First-principles data

compound, case, method, remark, result
bare TiN(100), "Cl atom (in AlCl2; bonded to Al, and to Ti of the surface; one of 2 alike) of the adsorbed product of the step AlCl3 → AlCl2* + Cl*, coverage 0.86 per nm²", PBEsol ΔSCF on r²SCAN+rVV10 geometries, not checked against measurements; the product may have lower forms, Cl 2p3/2 binding energy shift relative to Cl bonded to Al in gas-phase AlCl3 (work function of the adsorbate-free surface added) -4.11 eV
clean β-Ga2O3(010) slab, "Cl atom (in Cl4Si2; bonded to Si; one of 4 alike) of reacted Si2Cl6 (split into Cl4Si2 (on O) and 2 × Cl (on Ga)), areal coverage of 0.73 per square nanometer", r²SCAN ΔSCF on r²SCAN+rVV10 geometries, "not checked against measurements; the surface is metastable, as it has a lower form; other products may be lower", Cl 2p3/2 XPS chemical shift referenced to the Cl atom bonded to Si in the free Si2Cl6 molecule -1.47 eV; initial-state term of ΔEB(Cl 2p3/2) relative to Cl attached to Si in Si2Cl6 gas -0.66 eV; final-state contribution to the Cl 2p3/2 core-level shift relative to Cl bonded to Si in gas-phase Si2Cl6 -0.81 eV
clean β-Si3N4(10-10) slab, "Cl atom (bonded to Si; one of 3 alike) of intact adsorbed SiCl4, areal coverage of 0.76 per square nanometer", HSE06 ΔSCF on r²SCAN+rVV10 geometries, "not checked against measurements; at best metastable, as a reacted form is lower", Cl 2p3/2 XPS chemical shift referenced to the Cl atom bonded to Si in the free SiCl4 molecule 0.04 eV
hydroxylated (001) face of anatase-phase TiO2 bearing 4.7 terminal OH groups per square nanometer, "Cl atom (bonded to Si, and to Ti of the surface) of intact adsorbed SiH2Cl2, areal coverage of 0.78 per square nanometer", HSE06 ΔSCF on r²SCAN+rVV10 geometries, "not checked against measurements; the real surface's full reconstruction is left out; partly dissociated, with a bond stretched by over 18%", Cl 2p3/2 XPS chemical shift referenced to the Cl atom bonded to Si in the free SiH2Cl2 molecule -2.21 eV
α-cristobalite SiO2(101) slab with Si-H coverage of 4.9/nm², "Cl atom (bonded to Al; one of 3 alike) of intact adsorbed AlCl3, areal coverage of 0.61 per square nanometer", PBEsol ΔSCF on r²SCAN+rVV10 geometries, not checked against measurements, Cl 2p3/2 XPS chemical shift referenced to the Cl atom bonded to Al in the free AlCl3 molecule -2.04 eV
clean InAs(110) slab, "Cl atom (in Cl3Ti; bonded to Ti; one of 3 alike) of the adsorbed product of the step TiCl4 → TiCl3* + Cl*, areal coverage of 0.64 per square nanometer", r²SCAN ΔSCF on r²SCAN+rVV10 geometries, not checked against measurements; the product may have lower forms, Cl 2p3/2 XPS chemical shift referenced to the Cl atom bonded to Ti in the free TiCl4 molecule -1.81 eV; initial-state term of ΔEB(Cl 2p3/2) relative to Cl attached to Ti in TiCl4 gas 0.10 eV; final-state contribution to the Cl 2p3/2 core-level shift relative to Cl bonded to Ti in gas-phase TiCl4 -1.91 eV
AlN(10-10) slab with each top Al terminated by a single NH2 and each top N by a single H, "Cl atom (in Cl3Ti; bonded to Ti; accepting 2 H bonds from N; one of 2 alike) of the adsorbed product of the step N-H* + TiCl4 → N-TiCl3* + HCl, areal coverage of 1.08 per square nanometer", HSE06 ΔSCF on r²SCAN+rVV10 geometries, not checked against measurements; the product may have lower forms, Cl 2p3/2 XPS chemical shift referenced to the Cl atom bonded to Ti in the free TiCl4 molecule -4.00 eV
"HfO2(001) (monoclinic, clean surface)", "Cl atom (bonded to 2 Hf of the surface; Cl-surface Hf 2.51 to 2.79 Å) of reacted Si2Cl6 (split into Cl4Si2 (on O) and 2 × Cl (on Hf)), areal coverage of 0.95 per square nanometer", PBEsol ΔSCF on r²SCAN+rVV10 geometries, "not checked against measurements; the surface is metastable, as it has a lower form; other products may be lower", Cl 2p3/2 XPS chemical shift referenced to the Cl atom bonded to Si in the free Si2Cl6 molecule -1.55 eV
clean Cu(111), "Cl atom (in ClO2W; bonded to W) of reacted WO2Cl2 (split into ClO2W (on Cu) and Cl (on Cu)), areal coverage of 1.14 per square nanometer", r²SCAN ΔSCF on r²SCAN+rVV10 geometries, not checked against measurements; other products may be lower, "Cl 2p3/2 binding energy shift relative to Cl bonded to W in gas-phase WO2Cl2 (work function of the adsorbate-free surface added) -3.05 eV; Cl 2p3/2 BE shift, initial-state part (adsorbate-free surface WF added, reference: Cl bonded to W in gas-phase WO2Cl2) -0.54 eV; electronic relaxation part of the work-function-corrected chlorine 2p3/2 XPS shift vs. Cl attached to W in WO2Cl2 vapour (Φ of the adsorbate-free surface added) -2.51 eV"